## ordered Hf<sub>0.5</sub>Zr<sub>0.5</sub>O<sub>2</sub> (Pc), substitutional sulfur on the oxygen site, polar orthorhombic phase, Hf and Zr in alternate (001) planes, charge +3, spin 1/2, on the O site with 2 Hf and 1 Zr at a mean 2.11 Å, about C1 symmetry, nucleus: O with 2 Hf at 2.01 to 2.14 Å and 2 Zr at 2.23 to 2.33 Å, 4.15 Å from the atom with the most spin
HSE06 results
remark: this charge is never the stable one
¹⁷O isotropic hyperfine coupling constant: -4.30 MHz
anisotropic ¹⁷O hyperfine coupling constant b (A∥ = a + 2b): -2.94 MHz
C<sub>Q</sub>(¹⁷O): -1.49 MHz
asymmetry parameter η: 0.13
atomic spin population (Voronoi partitioning): 0.017 electrons
s contribution to the site's PAW-sphere spin magnetisation: 0.001 electrons

## alpha-quartz SiO2 (P3221), Sn on Si's site next to interstitial Cu, charge +2, spin 1/2, about C1 symmetry, nucleus: O with 2 Si at 1.68 Å and 1 Cu at 1.91 Å, 1.91 Å from the atom with the most spin
r2SCAN on HSE06 geometries results
remark: in a test radical the isotropic part was over 25% off the all-electron value
¹⁷O isotropic hyperfine coupling constant: -31.4 MHz
anisotropic ¹⁷O hyperfine coupling constant b (A∥ = a + 2b): -11.5 MHz

## monoclinic HfO<sub>2</sub>, interstitial hydrogen neighboring substitutional niobium on the hafnium site, charge -1, spin 1/2, about C1 symmetry, nucleus: O with 2 Hf at 2.02 to 2.11 Å and 1 Nb at 2.08 Å, 2.08 Å from the atom with the most spin
DD-PBE0 on HSE06 geometries results
¹⁷O isotropic hyperfine coupling constant: 3.74 MHz
anisotropic ¹⁷O hyperfine coupling constant b (A∥ = a + 2b): -3.96 MHz
C<sub>Q</sub>(¹⁷O): -1.22 MHz
atomic spin population (Voronoi partitioning): 0.040 electrons

## rutile GeO<sub>2</sub> (P4<sub>2</sub>/mnm), oxygen vacancy neighboring substitutional aluminum on the germanium site, charge 0, spin 1/2, about C2v symmetry, nucleus: O with 3 Ge at 1.88 to 1.91 Å, 3.28 Å from the atom with the most spin, mean of 4 alike
HSE06 results
remark: this charge is never the stable one
¹⁷O isotropic hyperfine coupling constant: -6.01 MHz
anisotropic ¹⁷O hyperfine coupling constant b (A∥ = a + 2b): -1.22 MHz
C<sub>Q</sub>(¹⁷O): 7.92 MHz
asymmetry parameter η: 0.07
atomic spin population (Voronoi partitioning): 0.007 electrons
s contribution to the site's PAW-sphere spin magnetisation: 0.001 electrons

## alpha-Al<sub>2</sub>O<sub>3</sub> (R-3c), substitutional magnesium on the aluminum site neighboring substitutional carbon on the aluminum site, charge -1, spin 1/2, about C1 symmetry, nucleus: O with 1 C at 1.40 Å and 3 Al at 1.93 to 2.23 Å, 1.4 Å from the atom with the most spin
r2SCAN on HSE06 geometries results
remark: in a test radical the isotropic part was over 25% off the all-electron value
¹⁷O isotropic hyperfine coupling constant: -43.3 MHz
anisotropic ¹⁷O hyperfine coupling constant b (A∥ = a + 2b): -12.2 MHz

## monoclinic ZrO2 (P21/c), Cd on Zr's site, charge -1, spin 1/2, about C1 symmetry, nucleus: O with 3 Zr at 2.08 to 2.17 Å and 1 O at 2.39 Å, 2.39 Å from the atom with the most spin
PBEsol on HSE06 geometries results
remark: this charge is never the stable one
¹⁷O isotropic hyperfine coupling constant: -21.5 MHz
anisotropic ¹⁷O hyperfine coupling constant b (A∥ = a + 2b): -34.1 MHz
C<sub>Q</sub>(¹⁷O): -3.17 MHz
atomic spin population (Voronoi partitioning): 0.221 electrons

## zircon (ZrSiO<sub>4</sub>), interstitial hydrogen neighboring substitutional lanthanum on the zirconium site, charge +1, spin 1/2, about C1 symmetry, nucleus: O with 1 Si at 1.67 Å and 2 Zr at 2.24 to 2.29 Å, 2.4 Å from the atom with the most spin
HSE06 results
remark: this charge is never the stable one
¹⁷O isotropic hyperfine coupling constant: -47.5 MHz
anisotropic ¹⁷O hyperfine coupling constant b (A∥ = a + 2b): -61.6 MHz
C<sub>Q</sub>(¹⁷O): -5.04 MHz
asymmetry parameter η: 0.87
atomic spin population (Voronoi partitioning): 0.377 electrons
s contribution to the site's PAW-sphere spin magnetisation: 0.009 electrons

## HfSiO<sub>4</sub> (I4<sub>1</sub>/amd), silicon on the hafnium site neighboring substitutional phosphorus on the silicon site, charge 0, spin 1/2, about C1 symmetry, nucleus: O with 2 Si at 1.66 to 1.77 Å and 1 Hf at 2.29 Å, 1.77 Å from the atom with the most spin
HSE06 results
¹⁷O isotropic hyperfine coupling constant: -82.6 MHz
anisotropic ¹⁷O hyperfine coupling constant b (A∥ = a + 2b): -8.34 MHz
C<sub>Q</sub>(¹⁷O): -5.05 MHz
asymmetry parameter η: 0.69
atomic spin population (Voronoi partitioning): 0.054 electrons
s contribution to the site's PAW-sphere spin magnetisation: 0.009 electrons

## rutile TiO<sub>2</sub>, oxygen vacancy neighboring substitutional gallium on the titanium site, charge 0, spin 1/2, about C1 symmetry, nucleus: O with 3 Ti at 1.86 to 2.02 Å, 2.02 Å from the atom with the most spin
r2SCAN on HSE06 geometries results
remark: the defect's images may have set the spin's place; in a test radical the isotropic part was over 25% off the all-electron value
¹⁷O isotropic hyperfine coupling constant: 4.10 MHz
anisotropic ¹⁷O hyperfine coupling constant b (A∥ = a + 2b): -2.14 MHz

## hexagonal La<sub>2</sub>O<sub>3</sub> (P-3m1), substitutional zinc on the lanthanum site, charge +1, spin 1, about Cs symmetry, nucleus: O with 5 La at 2.70 to 2.78 Å and 4 O at 2.95 to 3.11 Å, with the most spin, mean of 2 alike
HSE06 results
remark: a lower, rearranged state exists
¹⁷O isotropic hyperfine coupling constant: -19.8 MHz
anisotropic ¹⁷O hyperfine coupling constant b (A∥ = a + 2b): -62.7 MHz
C<sub>Q</sub>(¹⁷O): -15.9 MHz
asymmetry parameter η: 0.02
atomic spin population (Voronoi partitioning): 0.887 electrons
s contribution to the site's PAW-sphere spin magnetisation: 0.012 electrons

## beta-Ga2O3 (C2/m), Ca on Ga's site next to interstitial Ga, charge +1, spin 1/2, on the Ga site with 6 O at a mean 2.00 Å, about C1 symmetry, nucleus: O with 4 Ga at 1.89 to 2.11 Å, 1.89 Å from the atom with the most spin
DD-PBE0 on HSE06 geometries results
remark: this charge is never the stable one
¹⁷O isotropic hyperfine coupling constant: -74.2 MHz
anisotropic ¹⁷O hyperfine coupling constant b (A∥ = a + 2b): -10.1 MHz
C<sub>Q</sub>(¹⁷O): 1.84 MHz
atomic spin population (Voronoi partitioning): 0.066 electrons

## B1 MgO, substitutional titanium on the magnesium site neighboring substitutional boron on the magnesium site, charge 0, spin 3/2, about C1 symmetry, nucleus: O with 1 B at 1.51 Å, 4 Mg at 2.03 to 2.43 Å and 1 Ti at 2.26 Å, 2.26 Å from the atom with the most spin
r2SCAN on HSE06 geometries results
remark: a state with opposed spins is lower; the ground state is unsure; in a test radical the isotropic part was over 25% off the all-electron value
¹⁷O isotropic hyperfine coupling constant: -26.9 MHz
anisotropic ¹⁷O hyperfine coupling constant b (A∥ = a + 2b): -2.20 MHz